Computed values

Sr2Zr2P3Cl3 (Amm2) by PBE (remark: doubtful) → density of states within about 0.2 eV of the Fermi energy 0.102 states/eV per atom
MnFeCo2 (P2/m), -1.2% biaxial strain in the (010) plane by PBEsol (remark: doubtful) → density of states within about 0.2 eV of the Fermi energy 1.376 states/eV per atom
CrPb (P63/mmc) by WC (remark: not the ground state) → density of states within about 0.2 eV of the Fermi energy 0.805 states/eV per atom, ⟨v_F⟩ 4.360 10⁵ m/s, spin polarisation in the vicinity of the Fermi level -11.79 %, highest spin magnetic moment among all atomic sites 3.395 μ_B
PbGe2C (P3m1), at 6 GPa by rev-vdW-DF2 → density of states within about 0.2 eV of the Fermi energy 0.442 states/eV per atom, ⟨v_F⟩ 7.467 10⁵ m/s